Computed values

Y$_3$TiGa$_{12}$ in P4/mmm, neutral Ga vacancy (site 3 of 5), supercell size: 32 atoms / r²SCAN / mean outward displacement of first-shell atoms from the defect site: -0.048 Å / largest host-atom relaxation distance: 0.450 Å
Sc$_3$As$_2$Te in P6$_3$/mmc, neutral Te-on-Sc antisite defect (next to 3 As and 3 Te), supercell size: 48 atoms / r²SCAN / mean outward displacement of first-shell atoms from the defect site: 0.164 Å / largest host-atom relaxation distance: 0.328 Å
ordered Hg$_{0.125}$Zn$_{0.875}$S in P3m1, neutral Zn vacancy (site 2 of 7), supercell size: 48 atoms / r²SCAN / mean outward displacement of first-shell atoms from the defect site: -0.092 Å / largest host-atom relaxation distance: 0.300 Å
HfMn$_4$Al in F$\bar{4}$3m, neutral Mn vacancy, supercell size: 24 atoms / PBEsol / mean outward displacement of first-shell atoms from the defect site: -0.051 Å / largest host-atom relaxation distance: 0.069 Å